First-principles data

Task: estimate the r2SCAN with HSE06 band edges result for P on Be's site in wurtzite BeO (P63mc) (in the growth that favours it most, with chemical potentials relative to the elements of 0 eV for P and -2.5 eV for Be) (remark: not checked against measurements).
Answer: formation energy with Fermi level at valence band top (charge +1) 2.08 eV, formation energy with Fermi level at valence band top (charge 0) 7.80 eV, formation energy with Fermi level at valence band top (charge -1) 13.80 eV, formation energy with Fermi level at valence band top (charge -2) 20.68 eV and formation energy with Fermi level in mid gap 6.87 eV

Q: What does PBEsol give for a tungsten-on-gallium substitution in zinc-blende gallium phosphide (F-43m) (charge -1) (remark: from a small supercell, whose images affect the defect strongly)?
A: The on-site force constant of W (in any direction) is 23.3 eV/Å².

Task: estimate the TASK result for a C vacancy near the interface of SiO2 on the polar faces of 4H-SiC (3.8 Å into the 4H-SiC from interface 1, the Si face, (0001), of 4H-SiC against SiO2, at a site bonded to 4 Si) (remark: one site in one model; the same calculation in HSE06 missed its lab check).
Answer: transition level above valence band of 4H-SiC (+2/+1) 1.14 eV, transition level above valence band of 4H-SiC (+1/0) 1.41 eV, transition level above valence band of 4H-SiC (0/-1) 2.24 eV and transition level above valence band of 4H-SiC (-1/-2) 2.26 eV

Q: What does transition-state theory on r2SCAN+rVV10 give for tetrakis(dimethylamido)hafnium adsorbed on a full inhibitor layer of (dimethylamino)trimethylsilane (bound by SiMe3(NMe2) + H* → SiC3H9* + C2H7N; 3.9 per nm²), less one molecule per cell, on non-crystalline Ta2O5 with 4.7 surface OH groups per square nanometer (1.27 nm² cell, gas at 10 Pa) (remark: not checked against measurements; one patch of a glass that a learned potential made; the slab has a lower form; with estimated vibrations)?
A: The log10 of the equilibrium fractional coverage by the intact molecule, ignoring reactions (250 °C) is -10.3.